At the r2SCAN meta-GGA level, Al at the Σ9 (221)[1-10] symmetric tilt grain boundary in fcc Cu (substituting on the most open Cu site, one solute atom per 0.77 nm²) (remark: this method missed its lab check) shows a segregation energy from a substitutional site in bulk Cu (negative if bound) of 0.04 eV.

At the r2SCAN meta-GGA level, Ni at the Cu(111)/TiN(111) coincidence interface with Ti-terminated TiN (area per solute 0.66 nm², supercell with 4:3 surface cells, rotation angle 30°, in-plane strains in TiN of -2.4% and -2.4%) (remark: not checked against measurements; an idealized interface, with no sites tried inside the TiN) shows a segregation energy from a substitutional site in bulk Cu (negative if bound) (most stable site) of -0.24 eV.